| compound | method | remark | result |
|---|---|---|---|
| the Σ97 (940)[001] symmetric tilt grain boundary in fcc Al | r2SCAN meta-GGA | this method missed its lab check | grain boundary energy 0.704 J/m2; V_exc per unit area 0.54 Å |
| Σ49 (9-14)[11-2] symmetric tilt grain boundary in fcc Rh | RPBE | the same calculation in r2SCAN missed its lab check | grain boundary energy 1.467 J/m2 |